Calculations on an adlayer of NH3 on Al-terminated D023-ZrAl3(110) (in-plane cell area 1.47 nm²) with harmonic free energies on r2SCAN+rVV10//rev-vdW-DF2 (remark: not checked against measurements; rough, and ignores reactions) yield an equilibrium surface density of the adlayer, 200 °C, 10 Pa NH3 of 0.0 per nm², an equilibrium surface density of the adlayer, 300 °C, 10 Pa NH3 of 0.0 per nm² and an equilibrium surface density of the adlayer, 400 °C, 10 Pa NH3 of 0.0 per nm².